Computed values

Crystal & Space group & System & Functional & Remark & Result \\
\hline
4H-silicon carbide & - & complex of vanadium incorporated on the silicon sublattice and a silicon vacancy defect, 4H polytype, charge -1, spin 1, on the hexagonal site of Si and the quasi-cubic site of Si, about Cs symmetry, nucleus: V with 4 C at 1.77 to 2.01 Å, part of the defect, 3.1 Å from the atom with the most spin & hybrid DFT (HSE06) & - & net unpaired spin inside the atomic Voronoi polyhedron -0.115 electrons; PAW-sphere s spin population of the atom -0.001 electrons; d-orbital spin population in the atom's PAW sphere -0.115 electrons \\
zinc-blende GaP & F-43m & Te on P's site next to interstitial H, charge +1, spin 1/2, about Cs symmetry, nucleus: Ga with 4 P at 2.34 to 2.38 Å and 1 H at 2.56 Å, 3.92 Å from the atom with the most spin, mean of 2 alike & r²SCAN on HSE06 geometries & this charge is never the stable one & net unpaired spin inside the atomic Voronoi polyhedron 0.034 electrons \\
2H-aluminum nitride & - & $\mathrm{B_{Al}}$-$\mathrm{Ga_{Al}}$ complex, charge +1, spin 1/2, about C1 symmetry, nucleus: Al with 4 N at 1.86 to 1.88 Å, 1.88 Å from the atom with the most spin, the higher in isotropic coupling's size of 2 such & hybrid DFT (HSE06) & - & net unpaired spin inside the atomic Voronoi polyhedron 0.000 electrons; PAW-sphere s spin population of the atom -0.003 electrons; p-orbital spin population in the atom's PAW sphere -0.005 electrons; d-orbital spin population in the atom's PAW sphere 0.004 electrons \\
diamond cubic Si & Fd-3m & Sn on Si's site next to interstitial Cu, charge 0, spin 1/2, about C2v symmetry, nucleus: Si with 4 Si at 2.36 to 2.39 Å and 1 Cu at 2.44 Å, 2.44 Å from the atom with the most spin, mean of 2 alike & r²SCAN on HSE06 geometries & probably depends on the cell's size & net unpaired spin inside the atomic Voronoi polyhedron 0.019 electrons \\
HfO2 & Pca21 & Sr on Hf's site next to Y on Hf's site, charge 0, spin 1/2, about C1 symmetry, nucleus: Y with 8 O at 2.10 to 2.53 Å, part of the defect, 4.34 Å from the atom with the most spin & r²SCAN on HSE06 geometries & a lower, rearranged state exists; the electron may be partly the host's own & net unpaired spin inside the atomic Voronoi polyhedron 0.001 electrons \\
rutile TiO2 & P42/mnm & interstitial H next to interstitial H, charge 0, spin 1, about C1 symmetry, nucleus: Ti with 6 O at 1.99 to 2.04 Å, 7.49 Å from the atom with the most spin & PBEsol on HSE06 geometries & - & net unpaired spin inside the atomic Voronoi polyhedron 0.373 electrons \\
cubic yttria & - & $\mathrm{Si_{Y}}$, charge +2, spin 1/2, on the Y site with 6 O at a mean 2.28 Å, about C1 symmetry, nucleus: Si with 4 O at 1.68 to 1.69 Å, part of the defect, 2.97 Å from the atom with the most spin & hybrid DFT (HSE06) & - & net unpaired spin inside the atomic Voronoi polyhedron -0.003 electrons; p-orbital spin population in the atom's PAW sphere -0.001 electrons; d-orbital spin population in the atom's PAW sphere -0.001 electrons \\
monoclinic ZrO2 & P21/c & Co on Zr's site, charge -2, spin 3/2, about C1 symmetry, nucleus: Zr with 7 O at 1.97 to 2.34 Å, 3.85 Å from the atom with the most spin & hybrid DFT (HSE06) & - & net unpaired spin inside the atomic Voronoi polyhedron 0.005 electrons; PAW-sphere s spin population of the atom 0.001 electrons; d-orbital spin population in the atom's PAW sphere 0.004 electrons \\
hafnium orthosilicate & I4$_1$/amd & $\mathrm{B_{Si}}$-$\mathrm{F_{O}}$ complex, charge -1, spin 1/2, about Cs symmetry, nucleus: Hf with 7 O at 2.09 to 2.32 Å and 1 F at 2.18 Å, 3.39 Å from the atom with the most spin & r²SCAN on HSE06 geometries & this charge is never the stable one & net unpaired spin inside the atomic Voronoi polyhedron 0.024 electrons \\
wurtzite gallium(III) nitride & - & $\mathrm{B_{Ga}}$-$\mathrm{Mn_{Ga}}$ complex, charge +2, spin 1, about Cs symmetry, nucleus: Mn with 4 N at 1.69 to 1.85 Å, part of the defect and with the most spin & r²SCAN on HSE06 geometries & - & net unpaired spin inside the atomic Voronoi polyhedron 1.925 electrons \\
diamond (carbon) & - & $\mathrm{Mg_{C}}$-$\mathrm{C_{i}}$ complex, charge -1, spin 1/2, about Cs symmetry, nucleus: C with 4 C at 1.34 to 1.51 Å, part of the defect, 1.34 Å from the atom with the most spin & r²SCAN on HSE06 geometries & - & net unpaired spin inside the atomic Voronoi polyhedron -0.003 electrons \\
zinc-blende InP & F-43m & P on In's site next to a vacancy of In, charge 0, spin 1/2, about Cs symmetry, nucleus: In with 4 P at 2.55 to 2.57 Å, 2.55 Å from the atom with the most spin & hybrid DFT (HSE06) & a lower, rearranged state exists & net unpaired spin inside the atomic Voronoi polyhedron 0.002 electrons; PAW-sphere s spin population of the atom -0.004 electrons; p-orbital spin population in the atom's PAW sphere -0.007 electrons; d-orbital spin population in the atom's PAW sphere 0.009 electrons \\